Calculated properties

Ga4AlP3Sb2 (010) surface (Cm), slab thickness = 4.0 Å by HSEsol+SOC -> calculated VBM–CBM gap 2.21 eV